Computed values

Q: What does RPBE give for an Al monovacancy next to C at an interstitial site in Al3Ti (I4/mmm) (empty 2b Al site, TiAl3-type (D0_22) structure) (remark: not checked against measurements)?
A: The E_f − E_f,min for C sites, Al-rich limit bounded by zero native defect formation energy is 1.93 eV, the E_f − E_f,min for C sites, Ti-rich limit bounded by zero native defect formation energy is 1.34 eV and the formation energy relative to the most stable C site, at the midpoint of the chemical potential range is 1.64 eV.

Q: What does r2SCAN meta-GGA give for C-doped AlAs (F-43m, 3.4×10²⁰ cm⁻³, 1.56% of Al sites substituted) (periodic dopants in the neutral charge state, lattice vectors of the r2SCAN-relaxed undoped host, spin-orbit effects omitted) (remark: not checked against measurements)?
A: The calculated doping-induced band gap change between the host-like band edges is -0.021 eV.